We ran r2SCAN on Sn3SiO8 (space group P2, No. 3) and found that its electron effective mass is 0.25 electron masses.

When a sheet of ZrSSe (space group P-3m1) (2 layers) is calculated with PBE+D3(BJ), the ionization energy is 6.39 eV.

When a Se-on-As substitution (SeAs) in Ca2Y2CAs2 (space group P-6m2, No. 187) (with 25% selenium) is calculated with LDA (remark: doubtful), the density of states within about 0.4 eV of the Fermi level is 0.353 states/eV per atom.

When wurtzite cadmium oxide is calculated with PBEsol, the computed gap between filled and empty levels is 0.000 eV and the computed widest gap near the Fermi level is 0.224 eV. Experimentally, CdO (Fm-3m) has an optical gap of 2.5 eV.